When Ag$_{8}$TeF$_{6}$ (R$\bar{3}$) is calculated with DFT-r2SCAN, the ρ is 7.679 g/cm³, the mean NN distance is 2.298 Å, the length of lattice vector a is 8.526 Å, the cell length c is 11.38 Å and the average Te-site bond length (6 nearest neighbors) is 2.825 Å.
We ran PET-OMat-S (machine-learned potential) on ordered LiGaSe$_{0.5}$Te$_{1.5}$ (C2) and found that its average volume per atom is 29.0 Å³ per atom.
When Nb$_{2}$Pt$_{3}$ (Immm) is calculated with PBEsol+DMFT, the theoretical E$_{g}$ is 0.00 eV.
We ran DFT-PBEsol on Sc$_{2}$Te$_{3}$ (C2/c) and found that its formation enthalpy is -1.20 eV per atom.
When InAlBSb$_{3}$ (Cm) is calculated with DFT-PBEsol, the S-wave velocity of the polycrystalline material is 2.451 km s⁻¹ and the elastic Debye temperature θ$_{D}$ is 272.3 K.
We ran DFT-PBEsol on MgCdZnO$_{3}$ (P3m1) and found that its average volume per atom is 13.2 Å³ per atom.
We ran DFT-r2SCAN on PdGeF$_{6}$ (R$\bar{3}$m) (remark: doubtful: it relaxed to a cell whose proportions differ from the given one's by over 8%) and found that its hole effective mass (harmonic mean over directions) is 2.611 mₑ.
When Ga$_{7}$PAs$_{6}$ (I$\bar{4}$m2) (on the lattice of Ga7PSb6) is calculated with MACE-MPA-0 (machine-learned potential) (remark: without LO-TO splitting), the top zone-centre optical mode is 262 1/cm.
We ran DFT-r2SCAN on SiS2 (P21/c) (remark: doubtful: it includes the strain energy of another functional's geometry) and found that its formation enthalpy is -0.77 eV per atom. Experiment gives SiS2 (Ibam) a formation enthalpy of -250.6 kJ/mol (298 K).
We ran DFT-PBEsol on NiMnCr$_{4}$Se$_{8}$ (F$\bar{4}$3m) (remark: doubtful; without LO-TO splitting) and found that its top zone-centre optical mode is 275 1/cm.
We ran DFT-PBEsol on GaAlSb2 (P-4m2) and found that its theoretical smallest valence-to-conduction band gap at the same k-point is 0.490 eV.
We ran DFT-r2SCAN on Y4SiGeS2 (I-4m2) and found that its length of lattice vector a is 5.714 Å, its cell length c is 11.46 Å, its ρ is 4.619 g/cm³ and its mean NN distance is 2.857 Å.
When NbRhCo$_{4}$ (F$\bar{4}$3m) is calculated with DFT-HSE06 (remark: doubtful), the average volume per atom is 12.9 Å³ per atom.
We ran DD-RSH-CAM on Ca6HfS8 (Fm-3m) and found that its theoretical E$_{g}$ is 4.01 eV.
When NbIr$_{2}$ (I4$_{1}$/amd) is calculated with PET-OMat-S (machine-learned potential), the frequency of the highest optical mode at Γ in the computed cell is 272.7 1/cm.
When HgBe$_{4}$STe$_{4}$ (R3m) is calculated with DFT-PBEsol (remark: without LO-TO splitting), the top zone-centre optical mode is 592 1/cm.